First-principles data

We ran r2SCAN+U+rVV10 on RbPbCo2Br8 [R-3] and found that its DOS-weighted average of E − E_F over occupied Co 3d states is -3.43 eV, its n(Br 4p) per atom summed over filled states is 5.5 and its DOS-weighted average of E − E_F over occupied Br 4p states is -1.73 eV.

When Ca2UF8 [I4/mmm] is calculated with r2SCAN+U, the magnetic moment at the U site is 1.71 μ_B.

When Ca2Rh2CuSi3 [Amm2] is calculated with r²SCAN, the (ρλ)_max (worst transport axis) is 24.5 ×10⁻¹⁶ Ω m².

When Ni2ScSnO6 [R3] is calculated with r2SCAN+U, the n(Sn 5p) per atom summed over filled states is 0.9, the DOS-weighted average of E − E_F over occupied Sn 5p states is -4.70 eV, the n(O 2p) per atom summed over filled states is 5.0 and the DOS-weighted average of E − E_F over occupied O 2p states is -3.20 eV.